bare W(110), W atom (in C5O5W; bonded to 5 C, and to 3 W of the surface) of the adsorbed product of the step W(CO)6 → W(CO)5* + CO*, coverage 0.88 per nm² | r2SCAN+rVV10 (remark: the product may have lower forms) | shortest W–C bond 2.03 Å | longest W–C bond length 2.22 Å | shortest bond length W-W (to the surface) 2.73 Å | longest bond length W-W (to the surface) 3.36 Å | height above the topmost non-hydrogen atom of the adsorbate-free surface 2.2 Å